Task: estimate the r²SCAN result for Bi in solid solution in ZrB2 (P6/mmm) (Δμi ≤ 0 and vacancy E_f ≥ 0 as the only bounds on the rich limits, no limits from other compounds) (remark: this method missed its lab check; may not be converged with the cell's size; this route is in doubt).
Answer: activation energy for Zr-vacancy-mediated diffusion at equilibrium under Zr-rich conditions, referenced to the most stable site 10.06 eV and equilibrium Ea for Zr-vacancy-assisted diffusion from the ground-state site, B-rich 6.77 eV